Calculations on a N_Al center in wurtzite AlN [P6₃mc] (charge +1, spin 1/2, about Cs symmetry, nucleus: Al with 4 N at 1.85 to 1.98 Å, 2.8 Å from the atom with the most spin, mean of 2 alike) with DD-PBE0 on HSE06 geometries yield a quadrupole coupling eQVzz/h of ²⁷Al of 8.62 MHz and a net spin on the atom (in its Voronoi cell) of 0.017 electrons.
Calculations on Pd on Hf's site in monoclinic HfO2 [P21/c] (net spin 1 μB at charge -3 and 0 μB at charge -4) with HSE (remark: it has rearranged away from the named sites; a lower electronic state was found; one vibration describes it poorly; such barriers missed their lab check, and real ones can be far lower) yield a classical capture barrier from the configuration-coordinate curves (electron capture at charge -3) of 0.69 eV and a Marcus capture barrier (electron capture at charge -3) of 0.13 eV.
With ωB97X-D3(BJ), we obtain for gaseous SnH2(OH2)⁻ (doublet, in loosely held pieces, anion of: aquadihydridotin) a zero-point energy of 0.920 eV, a lowest harmonic wavenumber of 96 cm-1 and a highest harmonic wavenumber of 3786 cm-1.
Calculations on Ru randomly substituted for Rh in cubic RhAl [Pm-3m] (Rh-site fraction 24%, overall site fraction 11.8/100) with GGA-PBEsol yield a shortest distance from Ru to the nearest Ru of 2.98 Å, a shortest distance from Ru to the nearest Rh of 2.95 Å, a shortest distance from Ru to the nearest Al of 2.52 Å, a shortest distance from Rh to the nearest Rh of 2.93 Å, a shortest distance from Rh to the nearest Al of 2.53 Å and a shortest distance from Al to the nearest Al of 2.86 Å.
Calculations on an F atom (in F4W; bonded to W, and to Ru of the surface; one of 2 alike) of the adsorbed product of the step WF5* → WF4* + F* (earlier: WF6 dissociates at its bond to F) on clean (0001) surface of ruthenium (at a coverage of 0.99/nm²) with r2SCAN+rVV10 (remark: the product may have lower forms) yield a bond length F-W of 1.93 Å, a bond length F-Ru (to the surface) of 2.31 Å and a height above the adsorbate-free surface's top heavy atom of 2.3 Å.
With rev-vdW-DF2//r2SCAN+rVV10, we obtain for adsorbed H₂Se on the Si₀.₅Ge₀.₅(100)-2×1 surface with singly H-terminated dimers (one H per dimer atom) (coverage 0.82 × 10¹⁴ cm⁻², molecular state) (remark: not checked against measurements; one random arrangement of the alloy) an adsorption energy (negative if bound) of -0.21 eV.
With r2SCAN-D4/SMD//B3LYP-D4, we obtain for Si-O hydrolysis of Si(NHSiH₃)(OSiH₃)(OH)-OSiH₃ (SiON cluster model) by H2O(l) (in neat water with 3 additional explicit waters, associative route) (remark: this method missed its lab check; the change with temperature is unreliable) a log10 of the Eyring rate per bond in s⁻¹ (80 °C, in pure water) of 1.2 and a log10 of the Eyring rate per bond in s⁻¹ (160 °C, in pure water) of 1.4.
Calculations on an In atom (bonded to 6 O; 3.18 Å from the defect) at interstitial H (charge -1; as a hydroxyl; nearest metals Ga at 2.6 Å, Zn at 2.6 Å, Zn at 2.8 Å, In at 2.9 Å and In at 3.1 Å) in amorphous InGaZnO4 with r²SCAN (remark: such values missed their lab check, which had only other elements; a learned potential made the glass; metals trap two of the electrons, and in HSE06 such forms are almost never as stable as charge +1) yield a quadrupole coupling C_Q of ¹¹⁵In of 122 MHz and a field-gradient asymmetry η of 0.70.
Calculations on the reaction O(g) → O(surface) on initially clean Rh(100) after adsorption of 20.9 O atoms per nm² (cell area 1.15 nm²) with RPBE//r2SCAN+rVV10 (remark: r2SCAN+rVV10 missed its lab check; a rebuilt layer, which a real surface needn't reach; its electronic state is in doubt; r2SCAN+rVV10's magnetism here may be an artefact; this coverage is unstable against its neighbours, or a lower structure was missed) yield a mean reaction energy (from zero up to this coverage) of -3.79 eV.
Calculations on SrTiO₃ in its perovskite form (+2% biaxially strained (110) film, Cc structure) with r2SCAN+rVV10 (remark: not checked against measurements) yield a share of O in the valence band edge of 0.98, a share of Ti in the conduction band edge of 0.92 and a share of O in the conduction band edge of 0.05.
Calculations on a Te_O center in α-quartz SiO₂ (μ_tot(q = +2) = 2 μB, μ_tot(q = +1) = 1 μB, q = +1 in a metastable atomic configuration) with HSE (remark: such barriers missed their lab check, and real ones can be far lower) yield a classical capture barrier from the configuration-coordinate curves (hole capture at charge +1) of 0.31 eV and a Marcus capture barrier (hole capture at charge +1) of 0.36 eV.
Calculations on the C_i-O_Ir defect pair (O off-center) in cubic Ir [Fm-3m] (pair at 2.68 Å in a cell of 108 lattice sites, no bridging host atoms, 5 Ir in the first shell of C, 3 in that of O) with r²SCAN (remark: not checked against measurements; may include binding to the vacancy beside O; the interaction reaches far, so further shells and periodic images may matter) yield a binding energy (positive if they attract) of 1.140 eV.
Calculations on gaseous Zr(vinyl)Cl3⁻ (doublet, anion of: trichloro(vinyl)zirconium) with ωB97X-D3(BJ) yield a lowest Hirshfeld spin population on one Cl atom of 0.03 and a highest Hirshfeld spin population on one Cl atom of 0.04.
With r2SCAN+rVV10 with PBEsol's Born charges and ε∞, we obtain for anatase TiO₂ co-doped with 1 Bi and 1 Ta on Ti sites per 8 formula units (lowest-energy configuration in the search, zero-stress geometry, symmetry P1, a ≤ b along the parent anatase axes, single-domain crystal at constant strain, 0 K) (remark: this method missed its lab check; the cell is polar, so this may be a frozen ferroelectric's response) a lowest principal static permittivity of 25.4, a middle principal static permittivity of 48.8 and a highest principal static permittivity of 55.2.
Calculations on WF₆ on the mono-H-terminated diamond(100)-(2×1) surface, one H per dimer atom (coverage 0.99 × 10¹⁴ cm⁻², molecular state) with r2SCAN+rVV10 (remark: the gap nearly closes, so it's sensitive to the cell and method) yield a shortest nonbonded distance from adsorbate W to surface H of 3.29 Å and a largest change in W-F bond length on adsorption of 0.011 Å.
Calculations on HF₂⁻-mediated Si–O bond scission in the SiO₂ model cluster Si(OSiH₃)(OH)F-OSiH₃ in water (associative attack at 1 molar etchant, with 3 more water molecules included explicitly) with LC-ωPBE-D3(BJ)/SMD//B3LYP-D4 (remark: this method missed its lab check) yield a Gibbs energy barrier at 25 °C (largest rise from the reactants or any minimum reached first) of 52.6 kJ/mol and a log10 of the Eyring rate per bond in s⁻¹ (25 °C, 1 mol/L of etchant) of 3.6.